Computed values

Calculations on tetragonal FeCsSb [#129] with PBEsol yield a density of states within about 0.2 eV of the Fermi level of 1.182 states/eV per atom and a largest spin moment on one atom of 2.208 μB.
Calculations on δ-VN (under an applied pressure of 12 GPa) with HSEsol yield a density of states within about 0.2 eV of the Fermi level of 0.591 states/eV per atom and a mean Fermi velocity of 6.343 10⁵ m/s.
With v2-sregTM, we obtain for tetragonal Zn<sub>5</sub>NiTi<sub>2</sub> [#139] a density of states within about 0.2 eV of the Fermi level of 0.694 states/eV per atom.
Calculations on tetragonal Sn<sub>2</sub>Mn<sub>2</sub>Lu [#139] (-4.5% biaxial strain in (100), no Poisson relaxation) with HSE06 (remark: not the ground state; doubtful) yield a density of states within about 0.2 eV of the Fermi level of 0.517 states/eV per atom, a largest spin moment on one atom of 4.223 μB, an energy relative to the unstrained cell of 46.33 meV/atom and a mean in-plane stress, positive in tension of -7.953 GPa.
With r2SCAN, we obtain for rhombohedral Ti<sub>2</sub>MgC [#166] a density of states within about 0.2 eV of the Fermi level of 0.523 states/eV per atom and a mean Fermi velocity of 2.931 10⁵ m/s.
With PBEsol, we obtain for inverse Heusler CoFe<sub>2</sub>Ge (under biaxial strain of +2% in the (110) plane) a density of states within about 0.2 eV of the Fermi level of 0.513 states/eV per atom, a mean Fermi velocity of 3.600 10⁵ m/s, a spin polarisation near the Fermi level of 21.32 %, a largest spin moment on one atom of 2.641 μB, a magnetocrystalline anisotropy (positive for an easy axis) of -0.012 meV/atom and a magnetocrystalline anisotropy per volume (positive for an easy axis) of -0.165 MJ/m³.
Calculations on ScTe2 [Immm] (+0.5% uniaxial strain along [010]) with r2SCAN yield a density of states within about 0.2 eV of the Fermi level of 0.305 states/eV per atom and a uniaxial stress, positive in tension of 0.513 GPa.
With WC, we obtain for tetragonal PdMo<sub>5</sub> [#123] a density of states within about 0.2 eV of the Fermi level of 1.063 states/eV per atom.
With LDA, we obtain for cubic Rh<sub>7</sub>Au [#225] (+2.4% [110] uniaxial strain, lateral dimensions fixed) a density of states within about 0.2 eV of the Fermi level of 1.750 states/eV per atom.
Calculations on CaGe2P2 [R-3m] (on the lattice of SrGe2P2) with BEEF-vdW yield a density of states within about 0.2 eV of the Fermi level of 0.052 states/eV per atom.
Calculations on MnCu5 [Cmmm] with PBEsol yield a density of states within about 0.2 eV of the Fermi level of 0.441 states/eV per atom, a spin polarisation near the Fermi level of -38.32 % and a largest spin moment on one atom of 3.499 μB.
Calculations on trigonal InTe<sub>2</sub> [#164] (under biaxial strain of +1% in the (10-10) plane) with PBEsol yield a density of states within about 0.2 eV of the Fermi level of 0.553 states/eV per atom, a mean Fermi velocity of 7.902 10⁵ m/s, an energy relative to the unstrained cell of 1.310 meV/atom and a mean in-plane stress, positive in tension of 0.663 GPa.
With LDA, we obtain for Fe3N2 [R-3c] (spins parallel) a density of states within about 0.2 eV of the Fermi level of 1.082 states/eV per atom, a spin polarisation near the Fermi level of -23.25 % and a largest spin moment on one atom of 0.215 μB.
Calculations on Ca2In [Cmcm] with HSE06 (remark: doubtful) yield a density of states within about 0.2 eV of the Fermi level of 0.592 states/eV per atom.
Calculations on trigonal TaZrHfSe<sub>6</sub> [#156] (+1% biaxial strain in (0001), no Poisson relaxation) with HSE06+D3(BJ) yield a density of states within about 0.2 eV of the Fermi level of 0.239 states/eV per atom.
Calculations on hexagonal ZrPo [#194] (ε_[1-100] = +0.5%, uniaxial) with r2SCAN+SOC yield a density of states within about 0.2 eV of the Fermi level of 0.331 states/eV per atom.
Calculations on trigonal In<sub>4</sub>NAsSb<sub>2</sub> [#156] with r2SCAN yield a density of states within about 0.2 eV of the Fermi level of 0.185 states/eV per atom.
Calculations on USn3 [Pm-3m] with LDA (VWN) (remark: not the ground state) yield a density of states within about 0.2 eV of the Fermi level of 1.853 states/eV per atom and a mean Fermi velocity of 1.934 10⁵ m/s.
With r2SCAN, we obtain for orthorhombic AuLiRbBr<sub>4</sub> [#47] a density of states within about 0.2 eV of the Fermi level of 0.256 states/eV per atom.
With r2SCAN, we obtain for cubic Pt<sub>3</sub>Zr a density of states within about 0.2 eV of the Fermi level of 0.156 states/eV per atom.
Calculations on YSc2InN [P4/mmm] (+3% biaxial strain in the (100) plane, other dimensions held) with r2SCAN+rVV10 yield a density of states within about 0.2 eV of the Fermi level of 0.529 states/eV per atom.
With HSE06, we obtain for ScIr2Ga4 [R-3m] a density of states within about 0.2 eV of the Fermi level of 0.355 states/eV per atom, a shear modulus (Hill average) of 52.15 GPa, a Young's modulus (Hill average) of 140.9 GPa, an elastic constant C11 of 262.6 GPa, an elastic constant C12 of 147.2 GPa and an elastic constant C13 of 86.26 GPa.
Calculations on tetragonal Pd<sub>8</sub>TeS [#81] (strained +1.5% in shear between [110] and [001]) with r2SCAN yield a density of states within about 0.2 eV of the Fermi level of 0.459 states/eV per atom, an energy relative to the unstrained cell of 0.448 meV/atom and a shear stress of 0.592 GPa.
Calculations on Cu3In2Sn [Amm2] with r2SCAN yield a density of states within about 0.2 eV of the Fermi level of 0.349 states/eV per atom.
Calculations on orthorhombic Ni<sub>4</sub>PdIr<sub>3</sub> [#25] with r2SCAN yield a density of states within about 0.2 eV of the Fermi level of 1.380 states/eV per atom.
With BLYP, we obtain for orthorhombic CrV [#74] a density of states within about 0.2 eV of the Fermi level of 0.759 states/eV per atom and a mean Fermi velocity of 4.332 10⁵ m/s.
With HSE06, we obtain for TaCo [P21/m] a density of states within about 0.2 eV of the Fermi level of 0.237 states/eV per atom and a mean Fermi velocity of 3.308 10⁵ m/s.
With LDA, we obtain for Lu2Mo2C3 [C2/m] (-0.75% biaxial strain in the (001) plane) a density of states within about 0.2 eV of the Fermi level of 0.314 states/eV per atom.
Calculations on Sc5Ag4In [P4/mmm] with PBEsol yield a density of states within about 0.2 eV of the Fermi level of 0.856 states/eV per atom.
With TM, we obtain for GaMo<sub>2</sub>C MAX phase (ε_[11-20] = +0.75%, uniaxial) a density of states within about 0.2 eV of the Fermi level of 0.570 states/eV per atom, an energy relative to the unstrained cell of 0.590 meV/atom and a uniaxial stress, positive in tension of 1.712 GPa.
With LDA, we obtain for tetragonal NiPt<sub>2</sub>Fe [#123] (+1.5% biaxial strain in (001), no Poisson relaxation) a density of states within about 0.2 eV of the Fermi level of 0.944 states/eV per atom, a mean Fermi velocity of 2.984 10⁵ m/s, a spin polarisation near the Fermi level of -56.50 % and a largest spin moment on one atom of 3.105 μB.
Calculations on tetragonal Au<sub>2</sub>NpGe<sub>2</sub> [#139] with HSE06 (remark: not the ground state; doubtful: the cells may be in different spin or electronic states, so their differences needn't come from the stated change) yield a density of states within about 0.2 eV of the Fermi level of 0.698 states/eV per atom, a spin polarisation near the Fermi level of 71.26 % and a largest spin moment on one atom of 3.925 μB.